Calculations on InPt4Tm in F-43m with GGA-PBE yield a compression modulus of 166 GPa.
Calculations on CdP2 in Pna21 with r2SCAN+rVV10 yield a compression modulus of 65 GPa.